Computed values

Compound & Space group & System & Theory & Remark & Result \\
\hline
In2GeSiO7 & C2/m & C2/m order with 100% unlike pairs & MACE-MPA-0 (machine-learned potential) & - & volume 12.9 Å³/atom \\
MgSnN2 & R3m & +2% biaxial strain in the (11-20) plane & DFT (PBEsol) & without LO-TO splitting & highest phonon wavenumber at q = 0 (without LO–TO splitting) 647 cm⁻¹ \\
MnI2 & - & sheet & DFT (r2SCAN) & not the ground state & electron affinity (EA) 3.86 eV \\
La2AlGaO6 & R-3 & at 15 GPa & DFT (PBE) & - & volumetric change -7.180 % \\
SnTe2 & Fd-3m & -1.5% biaxial strain in the (001) plane & PBE+D3(BJ) & - & near-Fermi-level density of states (DOS, window half-width ≈ 0.4 eV) 0.645 states/eV per atom; mean in-plane stress σ∥ (positive = tensile) -0.617 GPa \\
As & - & nanosheet, +3% uniaxial strain in its plane, at right angles to a shortest lattice vector, other dimensions held & DFT (PBEsol) & - & computed electronic band gap 0.35 eV \\
calcite-type VBO3 & - & +1% biaxial strain in the (0001) plane, other dimensions held & MACE-MPA-0 (machine-learned potential) & - & strain energy 2.977 meV per atom; mean in-plane stress σ∥ (positive = tensile) 4.953 GPa \\
SnPb2Ge3 & I-4m2 & - & DFT (PBE) & - & C33 58.23 GPa; C44 27.33 GPa \\